crystal  system  theory  outward normal displacement Δz of GeH₂ at 14.8 fs [Å]  outward normal displacement Δz of GeH₂ at 29.8 fs [Å]  outward normal displacement Δz of GeH₂ at 49.3 fs [Å]  outward normal displacement Δz of GeH₂ at 80.8 fs [Å]  outward normal displacement Δz of GeH₂ at 131.8 fs [Å]
(100)-oriented Si₀.₅Ge₀.₅ (2×1 reconstruction, starting termination of one H per dimer atom, subsequent HF uptake of 1.6 nm⁻²)  recoil ejection of GeH2 from the surface, kick along the outward normal to the group GeH2 as a whole, which has 1 Ge-Ge and 1 Ge-Si bonds to the surface and whose Ge lies 1.34 Å below the highest atom, 1.22 nm² cell at 0 K, one trajectory after a recoil of 5.498 eV  r2SCAN molecular dynamics  0.54  1.02  1.5  2.01  2.51